Task: estimate the Boltzmann equation in r2SCAN result for tetragonal Pb2ZnBeAs4 in I-4, No. 82.
Answer: mean width of the phonons, as a share of their frequency, in r2SCAN at 300 K 0.6 %

Q: What does Boltzmann equation in r2SCAN give for CuGeAsSe in R3m?
A: The mean width of the phonons, as a share of their frequency, in r2SCAN at 300 K is 1.5 %.